Task: estimate the r2SCAN result for hexagonal ZrTaAlC (zirconium tantalum aluminum carbide) (#186).
Answer: intrinsic resistivity at 300 K 18.4 μΩ cm

Q: What does rVV10 give for tetragonal LiSr₂AgO₄ (lithium strontium silver oxide) (#123) ([001] axis strained uniaxially by -1.5%)?
A: The volume per atom is 14.1 Å3/atom.

Q: What does PET-OMAD-S (machine-learned potential) give for KAu (Cmcm)?
A: The volume per atom is 31.6 Å3/atom.

Task: estimate the PET-OMat-S (machine-learned potential) result for Ag3SbO4 (P-43n) (+1% uniaxial strain along [110]).
Answer: strain energy per atom -0.022 meV per atom and uniaxial stress (tension positive) 0.178 GPa

Task: estimate the PBEsol result for tetragonal intermetallic Sc₂LiGa (#139).
Answer: volume per atom 18.6 Å3/atom

Task: estimate the LDA result for BaAlAs2O8 (P-3m1).
Answer: volume per atom 14.3 Å3/atom

Task: estimate the PBEsol result for tetragonal InGaAl₂Sb₄ (indium gallium aluminum antimonide) (#115).
Answer: hole effective mass mh* harmonically averaged over directions 0.086 m_e, Hill shear modulus 27.03 GPa, E_VRH 68.81 GPa, second-order elastic constant C11 92.01 GPa and second-order elastic constant C12 21.83 GPa

Task: estimate the r2SCAN result for tetragonal intermetallic VNi (#123).
Answer: electronic density of states near the Fermi level (within about 0.2 eV) 0.878 states/eV per atom and mean Fermi velocity ⟨vF⟩ 3.721 10⁵ m/s

Q: What does r2SCAN+D3(BJ) give for monoclinic VZr₂Se₂S₄ (#12)?
A: The net magnetization is 0.11 μB per atom.

Task: estimate the rev-vdW-DF2 result for trigonal SrPbTeO₆ (#149) (remark: doubtful: it includes the strain energy of another functional's geometry).
Answer: ΔEf -1.65 eV/atom

Q: What does LAK give for orthorhombic intermetallic TaW₃ (#71)?
A: The electronic density of states near the Fermi level (within about 0.2 eV) is 0.335 states/eV per atom and the mean Fermi velocity ⟨vF⟩ is 7.754 10⁵ m/s.

Q: What does PBEsol give for tetragonal Mg₂AlNbO₆ (magnesium aluminum niobium oxide) (#87) (remark: without LO-TO splitting)?
A: The highest phonon wavenumber at q = 0 (without LO–TO splitting) is 902 cm^-1.

Task: estimate the r2SCAN result for monoclinic Al₂BiSbTe₄ (#10) (at p = 1 GPa).
Answer: volume per atom 27.6 Å3/atom

Task: estimate the r2SCAN result for rhombohedral SrVF₆ (strontium vanadium fluoride) (#166) (under biaxial strain of +2% in the (112̄0) plane).
Answer: volume per atom 12.9 Å3/atom

Task: estimate the revTPSS result for tetragonal Mg₂CdZnO₄ (magnesium cadmium zinc oxide) (#115).
Answer: CBM effective mass 0.23 m_e

Task: estimate the LDA result for tetragonal intermetallic Hf₂Co (#140) (remark: without LO-TO splitting).
Answer: highest phonon wavenumber at q = 0 (without LO–TO splitting) 226 cm^-1